First-principles data

compound, space group, system, functional, remark, result
Rb2NaSbCl6, #225, -, r2SCAN, -, effective mass of electrons 0.59 m₀
NaBiO2, #99, -, PBEsol, -, calculated E_g^dir 1.496 eV
Pb3Ti2O7, #139, same cell size and shape as Pb3Zr2O7, PBE, doubtful, directional harmonic mean hole mass ⟨1/m_h*⟩⁻¹ 2.487 m₀
HfZrCrN3, #156, -, RPBE, -, volume per atom 11.1 Å^3/atom